1. H diffusion along the Σ9 (114)[1-10] symmetric tilt grain boundary in fcc Ir: RPBE (remark: the same calculation in r2SCAN missed its lab check) E<sub>seg</sub> relative to the most stable bulk Ir site (negative = bound) -0.70 eV